Calculated properties

r²SCAN predicts that Sc₂PdAl [P4/mmm, tetragonal] has a resistivity × MFP, worst axis of 21.1 ×10⁻¹⁶ Ω m².
r2SCAN+rVV10 gives K₃Bi₃PuS₈ [R3̄m, rhombohedral] a ΔH_f of -1.11 eV/atom.
r²SCAN gives SrPdCr₂O₈ [P3̄, trigonal] a Bader volume averaged over Sr sites of 17.3 Å³, a Bader volume averaged over Pd sites of 14.0 Å³, a Bader volume averaged over Cr sites of 7.3 Å³ and a Bader volume averaged over O sites of 15.7 Å³.
r²SCAN predicts that BaC₂ [C2/c, monoclinic] has a Ba 5p orbital occupancy per atom of 6.0, a band center ε_5p − E_VBM of occupied Ba states of -11.17 eV, a C 2p orbital occupancy per atom of 3.3 and a band center ε_2p − E_VBM of occupied C states of -1.39 eV.
r²SCAN gives LaRuZn3 [P21/m] a CIELAB lightness of 78, an a* of 1, a b* value of 0.00 and a CIELAB chroma C* of 1.
r²SCAN predicts that ScAu₂Sb [P4/mmm, tetragonal] has a ΔH_f of -0.53 eV/atom.
HSE gives MnS₆Br₂ [C2/m, monoclinic] a calculated E_g (direct) of 3.00 eV.
r²SCAN predicts that BaPdSi [P21/c] has a Ba 5p orbital occupancy per atom of 6.0, a mean energy of the filled barium 5p states measured from the Fermi level of -13.80 eV, a Pd 4d orbital occupancy per atom of 9.4, a mean energy of the filled palladium 4d states measured from the Fermi level of -3.60 eV, a Si 3p orbital occupancy per atom of 3.4 and a mean energy of the filled silicon 3p states measured from the Fermi level of -2.23 eV.
r²SCAN predicts that Hf₄Sb₂AsP [P3̄m1, trigonal] has a ΔH_f of -1.01 eV/atom.
r²SCAN gives Nd₂Zn₅Sn [Cmcm, orthorhombic] a Drude plasma frequency of 2.99 eV, an rms band velocity at the Fermi level of 4.19 ×10⁵ m/s, a ρλ of 26.0 ×10⁻¹⁶ Ω m², a lowest Drude plasma frequency of 1.87 eV, a maximum Drude plasma frequency of 3.94 eV and a ρλ product along the best axis of 15.1 ×10⁻¹⁶ Ω m².
r²SCAN predicts that La₆ScGe₂S₁₄ [P3, trigonal] has a K_0 of 63 GPa.
r²SCAN gives CaMnPdGe2 [I-4m2] a shear modulus of 47.3 GPa, a tensile modulus of 120 GPa, a negative ratio of transverse to axial strain of 0.27, a ρ_calc of 6.20 g/cm³, a bulk modulus B of 85.6 GPa and an A_U of 0.06.